formula	system	method	remark	result
gas-phase reaction Ir(Me-amd)(CO)2 + NH2 → Ir(CH3NC(CH3)NCH2)(CO)2 + NH3	Me-amd: N,N'-dimethylacetamidinate	r2SCAN-D4//ωB97X-D3(BJ)	the same calculation in ωB97M-V missed its lab check on transition metals' reaction enthalpies	298 K reaction enthalpy -83.3 kJ/mol
gas-phase protolytic ligand exchange between MoF5 and HN(CH3)2 forming Mo(N(CH3)2)F4 and HF	-	ωB97M-V//ωB97X-D3(BJ)	this method missed its lab check on transition metals' reaction enthalpies	298 K reaction enthalpy -49.7 kJ/mol; ΔGr at 1 bar and 100 °C -35.6 kJ/mol; ΔGr at 1 bar and 200 °C -32.2 kJ/mol; ΔGr at 1 bar and 300 °C -28.9 kJ/mol; ΔGr at 1 bar and 400 °C -25.9 kJ/mol